r²SCAN+rVV10 gives lithium gold sulfide (Li3AuS2) (space group Ibam) a G-modulus of 22 GPa and an elastic modulus (E) of 57 GPa.